DD-r2SCAN + one-dimensional multiphonon theory with HSE06 coupling gives sulfur replacing oxygen in monoclinic HfO2 (oxygen site having 3 hafnium neighbours, mean distance 2.08 Å, excess of spin-up over spin-down worth 0 μB at charge +4 and 1 μB at charge +3, charge +3 relaxed to a metastable form) (remark: it has rearranged away from the named sites; the same atoms are lower as another defect; a lower electronic state was found; one charge is never the lowest (negative U); the host also self-traps holes; the repulsion is overstated; depends on where the coupling is taken; such values missed their lab check badly, and real capture can be far faster) a hole-capture cross section of the +3 charge state at 300 K, direct multiphonon process of 1.6e-22 cm².

DD-r2SCAN + one-dimensional multiphonon theory with HSE06 coupling predicts that a pair made of substitutional sulfur and nickel at an interstitial site in diamond cubic Si (No. 227) (net magnetization 1 μB (q = +1), 0 μB (q = 0), metastable geometry for q = +1) (remark: it has rearranged away from the named sites; from an extrapolated curve; depends on where the coupling is taken; such values missed their lab check badly, and real capture can be far faster) has a hole-capture cross section of the 0 charge state at 300 K, direct multiphonon process of 8.5e-18 cm².

HSE06 + one-dimensional multiphonon theory predicts that technetium replacing gallium in wurtzite GaN (overall spin moment 1 μB when the defect charge is +1, 0 μB when it is 0) (remark: other routes probably dominate; depends on where the coupling is taken; such values missed their lab check badly, and real capture can be far faster) has a σn(T = 300 K) for direct multiphonon capture of an electron at a defect of charge +1 of 2.2e-17 cm², a σn(T = 150 K) for direct multiphonon capture of an electron at a defect of charge +1 of 3.6e-17 cm², a σn(T = 450 K) for direct multiphonon capture of an electron at a defect of charge +1 of 1.8e-17 cm², a nonradiative electron capture coefficient at 300 K, direct multiphonon emission, for a center initially in charge state +1 of 5.6e-10 cm³/s and an activation energy of the electron capture cross-section near 300 K, charge state +1 of -0.01 eV.

HSE06 + one-dimensional multiphonon theory gives zinc replacing silicon in β-Si3N4 (No. 176) (overall spin moment 1 μB when the defect charge is +1, 2 μB when it is 0) (remark: the spin is unsure; a lower electronic state was found; one vibration describes it poorly; other routes probably dominate; such values missed their lab check badly, and real capture can be far faster) a σn(T = 300 K) for direct multiphonon capture of an electron at a defect of charge +1 of 2e-20 cm², a σn(T = 150 K) for direct multiphonon capture of an electron at a defect of charge +1 of 3.1e-20 cm², a σn(T = 450 K) for direct multiphonon capture of an electron at a defect of charge +1 of 2.1e-20 cm², a nonradiative electron capture coefficient at 300 K, direct multiphonon emission, for a center initially in charge state +1 of 2.7e-13 cm³/s and an activation energy of the electron capture cross-section near 300 K, charge state +1 of -0.01 eV.

r2SCAN + one-dimensional multiphonon theory with HSE06 coupling gives palladium replacing silicon in 4H-SiC (Si(h) site, total magnetization 2 μ_B (q = 0) and 3 μ_B (q = -1)) (remark: from an extrapolated curve; other routes probably dominate; such values missed their lab check badly, and real capture can be far faster) a hole-capture cross section of the -1 charge state at 300 K, direct multiphonon process of 1.1e-18 cm².

DD-r2SCAN + one-dimensional multiphonon theory with HSE06 coupling gives Li on Zn's site next to interstitial H in InGaZnO4 (P2/m) (with its cations ordered, net spin 1 μB at charge +1 and 0 μB at charge 0) (remark: from an extrapolated curve; such values missed their lab check badly, and real capture can be far faster) a hole-capture cross section of the 0 charge state at 300 K, direct multiphonon process of 9.8e-15 cm².

r2SCAN + one-dimensional multiphonon theory with HSE06 coupling gives interstitial Na in alpha-quartz SiO2 (P3221) (net spin 1 μB at charge 0 and 0 μB at charge -1, in a metastable form at charge -1) (remark: one charge is never the lowest (negative U); one vibration describes it poorly; near or past the s-wave limit, so it only shows fast capture; such values missed their lab check badly, and real capture can be far faster) a σn(T = 300 K) for direct multiphonon capture of an electron at a defect of charge 0 of 9.1e-18 cm².

r2SCAN + one-dimensional multiphonon theory with HSE06 coupling gives tungsten replacing zirconium in monoclinic ZrO2 (overall spin moment 1 μB when the defect charge is +1, 2 μB when it is 0) (remark: the host also self-traps holes; from an extrapolated curve; other routes probably dominate; such values missed their lab check badly, and real capture can be far faster) a hole-capture cross section of the 0 charge state at 300 K, direct multiphonon process of 1.4e-24 cm².